DFT results

| formula | symmetry | functional | remark | highest zone-center phonon [cm-1] |
|---|---|---|---|---|
| Ni6 Zr7 | R-3m | SevenNet-l3i5 (machine-learned potential) | without LO-TO splitting | 238 |